HSE06@PBE gives a 2D form of GaAlInSe$_2$S (remark: doubtful) an EA of 3.52 eV.
DFT (PBEsol) gives the (111) surface plane of vacancy-ordered double perovskite SnCs$_2$Br$_6$ (space group #225) (6.2 Å thick layer) an EA of 4.52 eV.
PBE+D3 gives a 2D form of Sn$_2$GeSe$_6$ (space group #12) (2 layers thick) an EA of 5.52 eV.
revPBE predicts that the (0001) surface plane of A-type La$_2$O$_3$ (18.6 Å thick layer) has an EA of 1.46 eV. As measured, La2O3 (P-3m1) has an electron affinity of 1.9 eV.
r2SCAN+D4 predicts that the (11-20) surface plane of MgS$_2$ (space group #166) (15.9 Å thick layer) has an EA of 3.93 eV.
DFT (PBE) predicts that the (11-20) surface plane of CuCaP (space group #194) (4.0 Å thick layer) has an EA of 2.91 eV.
DFT (PBE) gives the (11-20) surface plane of ZnCdTe$_2$ (space group #156) (6.7 Å thick layer) an EA of 3.57 eV.
DFT (PBE) predicts that the (11-20) surface plane of AlGa$_4$P$_2$As$_3$ (space group #160) (5.9 Å thick layer) has an EA of 4.85 eV.
PBE+D3(BJ) gives a 2D form of Ti$_2$ZrHf$_2$S$_{10}$ (space group #5) (2 layers thick) an EA of 5.59 eV.
DFT-LDA gives the (111) surface plane of diamond cubic Si (space group #227) (H-capped slab of thickness 15.7 Å) an EA of 4.05 eV.
DFT (PBEsol) gives the (110) surface plane of CoSbO$_4$ (space group #74) (6.3 Å thick layer) an EA of 5.22 eV.
PBE+D3(BJ) predicts that the Te$_\text{S}$ defect in a sheet of B$_6$C$_3$SeS$_2$ (1 out of 6) (remark: doubtful) has an EA of 3.66 eV.
PBEsol+D3(BJ) predicts that the (110) surface plane of Li$_2$ClF (space group #123) (4.8 Å thick layer) (remark: doubtful: the cells may differ in a second way, such as a distortion that only some of them made, so their differences needn't come from the stated change) has an EA of 0.63 eV.
DFT (PBEsol) predicts that the (110) surface of Y2Sc3N5 (space group I4/mmm) (9.3 Å film) has an EA of 3.24 eV.
DFT-LDA predicts that a 2D form of GeSb$_2$Se$_4$ (space group #160) (1 layer thick) (remark: doubtful) has an EA of 5.04 eV.
HSE06@PBE predicts that a 2D form of MoWO$_6$ (space group #6) (2 layers thick) (remark: doubtful) has an EA of 6.43 eV.
DFT-LDA predicts that the (110) surface of MgV2O6 (space group C2/m) (6.4 Å film) has an EA of 5.10 eV.
DFT (PBE) gives the (110) surface plane of LiPS$_3$ (space group #12) (5.6 Å thick layer) an EA of 4.34 eV.
DFT (PBE) predicts that the (100) surface plane of Al$_2$Sc$_3$N$_5$ (space group #12) (13.2 Å thick layer) has an EA of 3.11 eV.
HSEsol gives a 2D form of WMo$_3$S$_8$ an EA of 4.16 eV.
HSE06@PBE predicts that the (100) surface plane of HfO$_2$ (space group #29) (10.4 Å thick layer) has an EA of 2.41 eV. Measurements on HfO2 (phase not stated) find an electron affinity of 2.7 eV.
HSE06 hybrid DFT predicts that a (001) film of SnO2 (about 8 Å thick, with Ge for the outermost Sn) has an EA of 6.69 eV.
HSE06@PBE gives the (10-10) surface plane of hexagonal ZnS (6.7 Å thick layer) an EA of 3.39 eV. When ZnS (phase not stated) is measured, the electron affinity is 3.9 eV (300 K).
DFT (PBE) predicts that the (010) surface plane of SnGeO$_4$ (space group #65) (6.6 Å thick layer) has an EA of 6.45 eV.